Computed values

cubic Ir$_{16}$ZnAl$_{15}$ (Fm-3m), hydrogen interstitial (H$_{\mathrm{i}}$) by r²SCAN → interstitial hydrogen binding energy -1.57 eV, V(host + one H atom) − V(host) 4.8 Å³, change in total cell magnetisation on addition of one hydrogen atom 0.00 μ_B
monoclinic Sc$_4$Hf$_2$N$_5$ (C2/m), hydrogen interstitial (H$_{\mathrm{i}}$) by r²SCAN → interstitial hydrogen binding energy 0.59 eV, V(host + one H atom) − V(host) 0.1 Å³, change in total cell magnetisation on addition of one hydrogen atom 0.00 μ_B